Calculated properties

According to B3LYP-D4/C-PCM with 12 explicit outer waters, [Sn(NH₂OH)(OH)₄(H₂O)] in aqueous solution (octahedral, singlet, ligand bound by 1 amine N, protonated at O on N; ligand, in any protonation state: hydroxylamine) has an avg. d(Sn–N_amine) of 2.295 Å, a mean tin–oxygen distance for coordinated OH⁻ of 2.053 Å, a Sn–water bond distance (avg.) of 2.201 Å, a total number of HBs donated to the outer solvating waters of 7 and a no. of H-bonds accepted from outer H₂O of 7.